Calculated properties

Compound	Space group	Case	Method	Result
intermetallic Fe2Rh6Ir	C2/m, No. 12	-	r2SCAN meta-GGA	magnetic moment 0.0 μB/atom
lanthanum silver gold silicide LaAgAuSi2	I-4m2, No. 119	-	r2SCAN meta-GGA	elastic constant (C11) 178 GPa; elastic constant (C12) 56.6 GPa; elastic constant (C13) 82.0 GPa; elastic constant (C33) 181 GPa; elastic constant (C44) 76.3 GPa; elastic constant (C66) 46.8 GPa
intermetallic Y2Rh3Cu	R-3m, No. 166	-	r2SCAN meta-GGA	highest NQR line (Cu) 10.5 MHz
SrMo3(BO3)4	P1, No. 1	-	r²SCAN+U shifted to the HSE06 gap	computed onset above band gap 0.13 eV; onset of direct absorption at 10 per μm 4.48 eV; direct absorption at 589 nm 0.67 per μm; efficiency of an ideal solar cell 0.5 μm thick by direct absorption 15.0 %
TlMgTiCl6	Cc	-	r²SCAN+U+rVV10	field gradient Vzz (Tl) -5.18 ×10²¹ V/m²; field gradient's asymmetry (Tl) 0.11; field gradient Vzz (Mg) 0.106 ×10²¹ V/m²; field gradient's asymmetry (Mg) 0.79; quadrupole coupling size (Mg) 0.511 MHz; highest NQR line (Mg) 0.140 MHz
pure-silica ZSM-23 (SiO2)	Pmmn, No. 59	-	r2SCAN meta-GGA	mean Bader charge (Si) 3.38 e; mean Bader charge (O) -1.69 e
HoIrSn	P-62m	-	r2SCAN meta-GGA	nearest neighbours (Ir–Sn) 2.75 Å; nearest neighbours (Ho–Ir) 2.98 Å
NaNd3GeS7	P63, No. 173	-	r2SCAN meta-GGA	hole mass (in the ab plane) 1.8 m_e; hole mass (along c) 1.5 m_e
C3H11NO7P2Zn	P-1	-	r²SCAN + spin-orbit coupling	valence spin splitting 0.00 meV; valence spin splitting coefficient α 0.00 eV Å; conduction spin splitting 0.00 meV; conduction spin splitting coefficient α 0.00 eV Å
ZnAlAsSe	R3m, No. 160	-	HSE06 hybrid DFT	computed band gap 2.4 eV
Tl2BaPaSe4	P2/m	-	HSE06 hybrid DFT	computed least direct gap 1.84 eV
Rb3AcPu2Te6	C2/m	-	HSE06 hybrid DFT	computed band gap 1.8 eV
intermetallic Ba14SrIr	Imm2, No. 44	193Ir Mössbauer effect	r2SCAN meta-GGA	isomer shift against Ir metal (Ir) 2.16 mm/s
olivine Fe2GeS4	-	-	r2SCAN meta-GGA	energy above hull 42 meV/atom; cohesive energy 4.03 eV/atom; density 3.96 g/cm³
Pa2O2Se	P-3m1, No. 164	-	r2SCAN meta-GGA	wavelength (dip in reflectance) 510 nm; reflectance (dip in reflectance) 35 %
intermetallic TaNbMn	I4mm, No. 107	-	r2SCAN meta-GGA	field gradient Vzz (Ta) 4.06 ×10²¹ V/m²; field gradient's asymmetry (Ta) 0.00; quadrupole coupling size (Ta) 311 MHz; highest NQR line (Ta) 66.7 MHz; field gradient Vzz (Nb) 1.52 ×10²¹ V/m²; field gradient's asymmetry (Nb) 0.00